Crystal  Case  Theory  Result
intermediate (IM) on the aqueous-phase pathway for Al–N bond breaking by HCl in the AlCl2(H2O)-NHAl(OH)2(H2O) cluster model of AlN  3 further explicit waters, etchant at 1 mol/L, its parts already together, a path on which the metal first binds the new group; at this point: with the bond whole and a new group other than water on the metal  B3LYP-D4/C-PCM  r(Al–N_leaving) 1.974 Å
third transition state for cleavage of the Al–N bond in the AlN cluster model AlF2(H2O)-NHAl(OH)2(H2O) by HF2⁻ in aqueous solution  3 further explicit waters, etchant at 1 mol/L, a path on which the metal first binds the new group; at this point: Al-N breaks  B3LYP-D4/C-PCM  r(Al–N_leaving) 2.868 Å; unsigned wavenumber of the imaginary mode 132 cm^-1
second activated complex formed as HF splits the aluminum–nitrogen bond of Al(OH)2(H2O)-NH2 (a cluster mimicking AlN) in aqueous solution  3 further explicit waters, etchant at 1 mol/L, a path on which the metal first binds the new group; at this point: Al-N breaks  B3LYP-D4/C-PCM  r(Al–N_leaving) 3.075 Å; unsigned wavenumber of the imaginary mode 146 cm^-1